G0W0@r2SCAN run on Li2MoO4 (space group Pnma) finished: minimum direct gap from r²SCAN-based G₀W₀ = 7.54 eV, lowest direct bandgap relative to the fundamental bandgap (one-shot GW from r2SCAN) = 0.02 eV
HSE06+D3 run on Cu3Al2Se4Br (space group I-4m2) finished: V/N = 21 Å3/atom
PBE hop and exchange barriers with kinetic Monte Carlo run on Au on Pd(100) at −2% strain, at 260 K and 0.003 ML/s finished: atoms entering the seed layer via the exchange mechanism = 0.0 %
DFT (LDA) run on Ir2W (space group Cm, #8) finished: magnetization M = 0.0 μ_B/atom
r2SCAN+rVV10 run on Be4LaKN4 (space group P4/nbm, #125) finished: magnetization M = 0.0 μ_B/atom
DFT-PBE run on NbS2 (niobium disulfide) (space group P6_3/mmc, #194) finished: V/N = 22 Å3/atom
Our DFT code (PBEsol) run on GaN: the GaN(10−10) surface with 1 B and 2 O added, and 1 N removed, structure f4c559 finished: energy difference ΔE with respect to the starting configuration = -4.99 eV
DFT-r2SCAN run on NiNb3Si3 (space group C2/m, #12) finished: calculated bandgap energy = 0.0 eV
DFT-r2SCAN run on Sr3GdAl8 (space group R3m) finished: V/N = 23 Å3/atom
DFT-PBE run on (010) Au5Ba4Cs surface (space group Cmcm, #63) finished: surface energy γ = 0.0 J m-2
DD-RSH-CAM with spin-orbit coupling run on Zn4S3 (space group P-43m, #215) finished: calculated bandgap energy = 1.3 eV
DFT-r2SCAN run on NaInO2 (sodium indate) (space group I4_1/amd, #141) finished: hole self-trapping energy = 0.41 eV, separation between the STH level and the top of the valence band = 1.35 eV
VASP (PBEsol) run on Ge:Ga ([Ga] = 10^20.7 cm⁻³) grown at 500 °C (remark: in holes, at the solubility limit) finished: log10 doping limit (cm⁻³) = 20.68
Our DFT code (r2SCAN) run on MoSe2–MoS2 alloy (40% MoS2) with tantalum and oxygen doping levels of 10^20.7 and 10^16.3 cm⁻³, respectively, grown at 1100 °C (anion share 0.3, hydrogen pressure 10^−4 bar) and post-annealed at 675 °C (remark: hydrogen from H2 or its compound with the anion, whichever gives it the lower chemical potential) finished: log10 of the hole concentration in cm⁻³ = 20.70, solid solubility as log10(atoms/cm³) = 20.95, μ − μ_sat = -0.180 eV
the study of a defect (r2SCAN, against HSE06's band edges) run on SrS2 (space group C2/c), interstitial H finished: defect formation energy at mid-gap under the most favorable growth conditions = 1.76 eV
VASP (PBEsol with hybrid band edges) run on Zn-doped GaSb (10^19.95 cm⁻³) grown at 700 °C with an anion share of 1 finished: log10 of the hole concentration in cm⁻³ = 19.95, acceptor ionization energy = 0.0107 eV, solid solubility as log10(atoms/cm³) = 20.52, μ − μ_sat = -0.336 eV
DFT-r2SCAN run on Ca2CeO4 (space group Pbam), (101) surface finished: surface energy γ = 1.0 J m-2
QSGW run on Na5IO6 (space group C2/m, #12) finished: Eg^dir (QSGW) = 7.04 eV
r2SCAN+rVV10 run on orthorhombic perovskite potassium niobate finished: magnetization M = 0.0 μ_B/atom
DFT-PBEsol run on Mg3Zn4Ge4TeO18 (space group P3) finished: mass density = 5.69 g/cm³
DFT-r2SCAN run on Li2SiS3 (space group Cmc2_1, #36) finished: magnetization M = 0.0 μ_B/atom
Our DFT code (r2SCAN) run on magnesium-doped AlP containing 10 mol% GaP, with a dopant concentration of 10^18.5 cm⁻³, after growth in 10^−3.5 bar of hydrogen at 480 °C and anion share 0.6 followed by annealing at 350 °C finished: log10 of the hole concentration in cm⁻³ = 17.10, decimal logarithm of the compensation charge density in cm⁻³ = 17.99, μ − μ_sat = 0.484 eV
r2SCAN+rVV10 run on (100) IrRuLa2 surface (space group I4/mmm, #139) finished: surface energy γ = 1.0 J m-2
DFT-r2SCAN run on TiCuLiF6 (space group P312, #149) finished: magnetization M = 0.0 μ_B/atom